DFT results

At the ωB97X-D3(BJ) level, gaseous CH2ClI⁺ (doublet, cation of: chloroiodomethane) shows a centre-to-ligand C–H distance of 1.085 Å, a C-Cl internuclear distance of 1.752 Å, a C-I internuclear distance of 2.123 Å, a bond angle ∠(Cl–C–H) of 112 degrees, a bond angle ∠(Cl–C–I) of 94 degrees and a H–C–H angle of 116 degrees.
At the ωB97X-D3(BJ) level, the gas-phase abstraction Ru(EtCp)(dmpd) + OH → Ru(CH3C(CH2)CHC(CH2)CH2)(EtCp) + H2O (dmpd: 2,4-dimethylpentadienyl) shows a distance between the C and H atoms of the reacting bond in the first reactant of 1.10 Å, a Mayer bond order (MBO) of the reactive C–H bond in the first reactant of 0.96, an atomic charge of Ru in the first reactant from Hirshfeld population analysis of 0.34 e and a q_Hirshfeld(C) at the reaction site in the first reactant of -0.11 e.
At the ωB97X-D3(BJ) level, SiHCl3 + CH3 → SiCl3 + CH4 (abstraction, gas phase) shows a newly formed C–H bond distance in product 2 of 1.10 Å, a Mayer bond order (MBO) of the newly formed C–H bond in the second product of 1.00 and a Hirshfeld charge of the carbon atom in the second product of -0.17 e.
According to ωB97X-D3(BJ), gaseous CHI2⁺ (singlet, cation of: diiodomethyl radical) has a C-H internuclear distance of 1.088 Å, a centre-to-ligand C–I distance of 1.969 Å, a bond angle ∠(H–C–I) of 117 degrees and an I–C–I angle of 126 degrees.
According to ωB97X-D3(BJ), the reactant complex of the gas-phase abstraction Ru(cymene)(tmm) + H → Ru(cyclo[C(C(CH3)2)CHCHC(CH3)CHCH])(tmm) + H2 (doublet; cymene: p-cymene, tmm: trimethylenemethane) has a carbon–hydrogen distance for the bond that the reaction cleaves of 1.10 Å, a MBO(C–H) for the bond broken during the reaction of 0.92, a H–H distance (bond formed in the reaction) of 5.85 Å and a MBO(H–H) for the bond made in the reaction of 0.00.
At the ωB97X-D3(BJ) level, the transition state of the gas-phase abstraction Cu(iPr-amd) + OH → Cu(CH3CH(CH3)NC(CH2)NCH(CH3)CH3) + H2O (doublet path; iPr-amd: N,N'-diisopropylacetamidinate) shows a C-H distance (breaking bond) of 1.55 Å, a Mayer bond order of the breaking C–H bond of 0.45, an interatomic distance R(O-H) of the incipient bond of 1.19 Å and a Mayer bond order (MBO) of the O–H bond being formed of 0.53.
According to PBE0-D3(BJ), gaseous SiI2(CH3)2 has a bond length d(C–H) of 1.09 Å, a bond length d(Si–C) of 1.86 Å and a bond length d(Si–I) of 2.45 Å.
According to ωB97X-D3(BJ), the reactant complex (RC) for the abstraction Zn(C2H5)2(g) + H(g) → Zn(CH3CH)(C2H5)(g) + H2(g) (spin-1/2 state) has a carbon–hydrogen distance for the bond that the reaction cleaves of 1.10 Å, a MBO(C–H) for the bond broken during the reaction of 0.96, a H–H distance (bond formed in the reaction) of 2.99 Å and a MBO(H–H) for the bond made in the reaction of 0.00.
According to ωB97X-D3(BJ), the transition state of the gas-phase abstraction Ni(tmeda)Cl2 + CH3 → Ni(CH3N(CH3)CH2CHN(CH3)CH3)Cl2 + CH4 (doublet path; tmeda: tetramethylethylenediamine) (remark: spin-contaminated) has a C-H distance (breaking bond) of 1.31 Å, a Mayer bond order of the breaking C–H bond of 0.50, an interatomic distance R(C-H) of the incipient bond of 1.40 Å and a Mayer bond order (MBO) of the C–H bond being formed of 0.54.
At the ωB97X-D3(BJ) level, the transition state of the gas-phase abstraction Ru(cymene)(tmm) + OH → Ru(cyclo[C(CH(CH2)(CH3))CHCHC(CH3)CHCH])(tmm) + H2O (doublet path; cymene: p-cymene, tmm: trimethylenemethane) shows a C-H distance (breaking bond) of 1.22 Å, a Mayer bond order of the breaking C–H bond of 0.68, an interatomic distance R(O-H) of the incipient bond of 1.31 Å and a Mayer bond order (MBO) of the O–H bond being formed of 0.39.
According to ωB97X-D3(BJ), the reactant complex of the gas-phase abstraction Pt(MeCp)(CH3)3 + NH2 → Pt(MeCp)(CH2)(CH3)2 + NH3 (doublet) has a carbon–hydrogen distance for the bond that the reaction cleaves of 1.10 Å, a MBO(C–H) for the bond broken during the reaction of 0.95, a N-H internuclear distance for the bond formed in going from reactants to products of 2.74 Å and a nitrogen-hydrogen bond order from Mayer analysis for the bond that the reaction forms of 0.00.
At the ωB97X-D3(BJ) level, the transition state of the gas-phase abstraction Ru(CH2CHCHCH2)(PhEt) + Cl → Ru(cyclo[C(CHCH3)CHCHCHCHCH])(CH2CHCHCH2) + HCl (doublet path; PhEt: ethylbenzene) shows a C-H distance (breaking bond) of 1.60 Å, a Mayer bond order of the breaking C–H bond of 0.26, an interatomic distance R(Cl-H) of the incipient bond of 1.42 Å and a Mayer bond order (MBO) of the Cl–H bond being formed of 0.69.
At the ωB97X-D3(BJ) level, the reactant complex of the gas-phase oxidative addition RhCl(PF3)2 + CH4 → RhH(CH3)Cl(PF3)2 (singlet) shows a carbon–hydrogen distance for the bond that the reaction cleaves of 1.12 Å, a MBO(C–H) for the bond broken during the reaction of 0.88, a Rh-C internuclear distance for the bond formed in going from reactants to products of 2.46 Å, a rhodium-carbon bond order from Mayer analysis for the bond that the reaction forms of 0.23, a Rh-H internuclear distance for the bond formed in going from reactants to products of 2.10 Å and a rhodium-hydrogen bond order from Mayer analysis for the bond that the reaction forms of 0.13.
At the ωB97X-D3(BJ) level, the gas-phase abstraction Ir(acac)(cod) + H → Ir(cyclo[CH2CH2CHCHCH2CHCHCH])(acac) + H2 (acac: acetylacetonate, cod: 1,5-cyclooctadiene) shows a distance between the C and H atoms of the reacting bond in the first reactant of 1.10 Å, a Mayer bond order (MBO) of the reactive C–H bond in the first reactant of 0.94, an atomic charge of Ir in the first reactant from Hirshfeld population analysis of 0.20 e and a q_Hirshfeld(C) at the reaction site in the first reactant of -0.07 e.
According to ωB97X-D3(BJ), the transition state of the gas-phase oxidative addition Ir(MeCp) + CH4 → IrH(MeCp)(CH3) (triplet pathway, step 2 of 2) has a carbon–hydrogen distance for the bond that the reaction cleaves of 1.46 Å, a MBO(C–H) for the bond broken during the reaction of 0.39, an Ir-C internuclear distance for the bond formed in going from reactants to products of 2.15 Å, an iridium-carbon bond order from Mayer analysis for the bond that the reaction forms of 0.65, an Ir-H internuclear distance for the bond formed in going from reactants to products of 1.62 Å and an iridium-hydrogen bond order from Mayer analysis for the bond that the reaction forms of 0.61.
At the PBE0-D3(BJ) level, gaseous CH2CCO shows a bond length d(C–H) of 1.09 Å, a shortest C-C bond length of 1.290 Å, a d_max(C-C) of 1.32 Å and a bond length d(C–O) of 1.16 Å.
At the ωB97X-D3(BJ) level, the transition state of the gas-phase abstraction Ir(MeCp)(chd) + NH2 → Ir(cyclo[C(CH2)CHCHCHCH])(chd) + NH3 (doublet path; chd: 1,3-cyclohexadiene) shows a C-H distance (breaking bond) of 1.28 Å, a Mayer bond order of the breaking C–H bond of 0.62, an interatomic distance R(N-H) of the incipient bond of 1.32 Å and a Mayer bond order (MBO) of the N–H bond being formed of 0.47.
According to ωB97X-D3(BJ), the reactant complex of the gas-phase abstraction Ir(EtCp)(chd) + OH → Ir(cyclo[CH2CHCHCHCHCH])(EtCp) + H2O (doublet; chd: 1,3-cyclohexadiene) has a carbon–hydrogen distance for the bond that the reaction cleaves of 1.10 Å, a MBO(C–H) for the bond broken during the reaction of 0.92, an O-H internuclear distance for the bond formed in going from reactants to products of 2.36 Å and an oxygen-hydrogen bond order from Mayer analysis for the bond that the reaction forms of 0.00.
According to ωB97X-D3(BJ), the transition state of the gas-phase abstraction Ru(EtCp)(dmpd) + CH3 → Ru(cyclo[C(CH2CH2)CHCHCHCH])(dmpd) + CH4 (doublet path; dmpd: 2,4-dimethylpentadienyl) has a C-H distance (breaking bond) of 1.33 Å, a Mayer bond order of the breaking C–H bond of 0.52, an interatomic distance R(C-H) of the incipient bond of 1.36 Å and a Mayer bond order (MBO) of the C–H bond being formed of 0.55.
According to ωB97X-D3(BJ), the reactant complex of the gas-phase oxidative addition Ru(CO)3 + CH4 → RuH(CH3)(CO)3 (singlet) has a carbon–hydrogen distance for the bond that the reaction cleaves of 1.13 Å, a MBO(C–H) for the bond broken during the reaction of 0.86, a Ru-C internuclear distance for the bond formed in going from reactants to products of 2.41 Å, a ruthenium-carbon bond order from Mayer analysis for the bond that the reaction forms of 0.20, a Ru-H internuclear distance for the bond formed in going from reactants to products of 2.05 Å and a ruthenium-hydrogen bond order from Mayer analysis for the bond that the reaction forms of 0.15.
According to ωB97X-D3(BJ), the reactant complex (RC) for the abstraction Al(CH3)3(g) + Cl(g) → Al(CH2)(CH3)2(g) + HCl(g) (spin-1/2 state) has a carbon–hydrogen distance for the bond that the reaction cleaves of 1.09 Å, a MBO(C–H) for the bond broken during the reaction of 0.95, a Cl-H internuclear distance for the bond formed in going from reactants to products of 3.31 Å and a chlorine-hydrogen bond order from Mayer analysis for the bond that the reaction forms of 0.00.
According to ωB97X-D3(BJ), the reactant complex of the gas-phase abstraction Ni(EtCp)2 + H → Ni(cyclo[C(CHCH3)CHCHCHCH])(EtCp) + H2 (spin-1/2 state) has a carbon–hydrogen distance for the bond that the reaction cleaves of 1.10 Å, a MBO(C–H) for the bond broken during the reaction of 0.93, a H–H distance (bond formed in the reaction) of 2.38 Å and a MBO(H–H) for the bond made in the reaction of 0.00.
According to ωB97X-D3(BJ), the transition state of the gas-phase abstraction Ru(CH2CHCHCH2)(PhEt) + OH → Ru(cyclo[C(CH2CH2)CHCHCHCHCH])(CH2CHCHCH2) + H2O (doublet path; PhEt: ethylbenzene) has a C-H distance (breaking bond) of 1.23 Å, a Mayer bond order of the breaking C–H bond of 0.66, an interatomic distance R(O-H) of the incipient bond of 1.29 Å and a Mayer bond order (MBO) of the O–H bond being formed of 0.41.
According to ωB97X-D3(BJ), the gas-phase reaction SiCl3(CH2CH2CH3) + Si(O)(OSiH3)3 → SiCl3(CHCH2CH3) + Si(OH)(OSiH3)3 (second reactant: a molecular model of a non-bridging oxygen, which is an Si-O radical; surface modeled: silica) has a distance between the C and H atoms of the reacting bond in the first reactant of 1.10 Å, a Mayer bond order (MBO) of the reactive C–H bond in the first reactant of 0.90 and a q_Hirshfeld(C) at the reaction site in the first reactant of -0.19 e.